Compound	Symmetry	Method	Magnetic moment per atom [μ_B/atom]
chalcopyrite CaGeN2	-	r2SCANh	0.00
spinel LiCrGeO4	Imma	HSE06	0.00
cubic W2Co21B6	Fm-3m	r2SCAN	0.85
monoclinic Pd5Se4	P2_1/c	r2SCAN	0.00
orthorhombic Mn5Fe3	Cmmm	r2SCAN	1.10
trigonal BaIn2Ge2	P-3m1	r2SCAN	0.00
hexagonal ThIr3Ga2	P6/mmm	r2SCAN	0.00
tetragonal PbZrO4	I4_1/a	r2SCAN	0.00
Mg2SnSiP4	I-4	r2SCAN	0.00
Fe4Ni5	I4/mmm	r2SCAN	1.73
TiVTc2	Fm-3m	r2SCAN	0.00
orthorhombic BiCu3S4	Pmn2_1	r2SCAN	0.00